[r²SCAN] SrMg2Zn2In2 in R-3m, (11-20) surface, 11.5 Å film: E_surf = 0.78 J m⁻²
[r²SCAN] MgVO3(010) surface in Cmcm, No. 63, thickness t = 10.1 Å: E_surf = 0.88 J m⁻²